Computed values

MgSn5O6 (Pm, monoclinic), two-dimensional structure, thickness 1 layer
functional: HSE06@PBE
calculated minimum direct band gap: 3.698 eV